Calculated properties

Within r²SCAN, Hf2Zr2C2SO (P2/m) is found to have an enthalpy of formation of -1.73 eV/atom. Sc8AgGa2 (C2/m) was studied in PBEsol, where its lattice constant a equals 16.45 Å, its unit-cell parameter b equals 4.612 Å and its lattice constant c equals 6.350 Å.